Y3RuGa3Ge2 [P-62m, hexagonal] was studied in DFT (LDA), where its density of states within about 0.2 eV of the Fermi level equals 0.373 states/eV per atom.
C7NH3Se [P1, triclinic] was studied in r2SCAN+D3(BJ), where its volume equals 11.7 Å³/atom.
An isolated sheet of Te2As2Se [R-3m, rhombohedral] (1L nanosheet) was studied in r2SCAN+D3(BJ), where its cleavage energy equals 0.36 J/m2.
Within rMS-RPBEl, a gold substitutional on palladium (Au_{Pd}) (12-fold site) in YPd5Si [P4/mmm, tetragonal] (site fraction 1/20) (remark: doubtful: it includes the strain energy of another functional's geometry) is found to have a substitution energy of 0.23 eV.
HfTi3V2Ta4C10 [Pm, monoclinic] was studied in MACE-MPA-0 (machine-learned potential), where its bulk modulus equals 306 GPa.
a (110)-oriented FeCo3Ni2 surface [C2/m, monoclinic] (9.6 Å thin film) was studied in DFT-PBEsol, where its density of states within about 0.2 eV of the Fermi level equals 1.055 states/eV per atom, its spin polarisation near the Fermi level equals -71.34 % and its largest spin moment on one atom equals 2.802 μB.
Within DFT-PBEsol, a gallium substitutional on germanium (Ga_{Ge}) (6-fold site) in CuMn2Ge2 [P2/c, monoclinic] (site fraction 1/12) is found to have a substitution energy of 0.09 eV.
A neutral Ta vacancy in TaNbSi2P2 [P4mm] (24-atom cell) was studied in hybrid DFT (HSE06), where its density of states within about 0.4 eV of the Fermi level equals 0.195 states/eV per atom.
An isolated sheet of Hf2PSe2 [R-3m, rhombohedral] (1L nanosheet) was studied in rVV10, where its density of states within about 0.2 eV of the Fermi level equals 0.318 states/eV per atom.
Within vdW-DF2, a (100)-oriented LaCuNiGe2 surface [P4/nmm, tetragonal] (4.2 Å thin film) is found to have a work function of 3.30 eV.
MnTiF6 [R-3, rhombohedral] was studied in DFT (r2SCAN), where its largest spin moment on one atom equals 4.392 μB.
Within PET-OMat-S (machine-learned potential), La6RhSn2 [P-62m] (remark: doubtful: it relaxed to a cell whose proportions differ from the given one's by over 8%; without LO-TO splitting) is found to have a highest zone-center phonon frequency of 121 cm-1.
SrCaRh2Ge2 [P4mm] was studied in vdW-DF3-opt1, where its density of states within about 0.4 eV of the Fermi level equals 0.575 states/eV per atom, its shear modulus (Hill average) equals 38.97 GPa, its Young's modulus (Hill average) equals 96.82 GPa, its elastic constant C11 equals 146.9 GPa, its elastic constant C12 equals 57.23 GPa and its elastic constant C13 equals 41.67 GPa.
Within DFT (r2SCAN), a neutral vacant gallium site (Va_{Ga}) (site 6 of 6) in Ga6NP5 [P3m1, trigonal] (48-atom cell, μ_i = μ_i(pure element)) (remark: doubtful) is found to have a formation energy of 4.36 eV.
A neutral vacant calcium site (Va_{Ca}) in CaCoNiSi2 [I-4m2, tetragonal] (calculated in a cell of 25 atoms) was studied in DFT-PBEsol, where its density of states within about 0.4 eV of the Fermi level equals 0.649 states/eV per atom.
Sr5Pd2Ag [Fmmm, orthorhombic] was studied in DFT (r2SCAN), where its lattice constant a equals 11.66 Å, its lattice constant b equals 11.66 Å and its lattice constant c equals 15.55 Å.